First-principles data

Compound  Symmetry  Functional  Static εr
RuP4  C2/c  DFT-r2SCAN  18.4
Ca3MgGe5O14  P321, #150  DFT-r2SCAN  15.8
K3CuI4  I-43m  r²SCAN+rVV10  6.5
Sc(CN2)F  Pmmm, #47  DFT-r2SCAN  11.5
NaBP2O7  P2_1/c, #14  r²SCAN+rVV10  4.6
ScTeCl  Pmmn, #59  r²SCAN+D4  15.5
Ca(SCN)2  C2/c, #15  DFT-r2SCAN  7.5
Li2ZnCl4  Pmn2_1, #31  r²SCAN+rVV10  4.5
K2Nb2Si3O12  P-6  DFT-r2SCAN  8.9
LiBF4  I4_1/amd, #141  r²SCAN+rVV10  10.7
PtSnSe  R3, #146  DFT-r2SCAN  27.6
KBeBO3  Cc, #9  r²SCAN+rVV10  6.3
Te2SeO7  P-1, #2  r²SCAN+D4  10.1
Co3AlO6  C2/m, #12  DFT-r2SCAN  10.8
Na2SnO3  C2/m, #12  r²SCAN+rVV10  8.4
NaTlBi2Se4  R-3m, #166  DFT-r2SCAN  62.0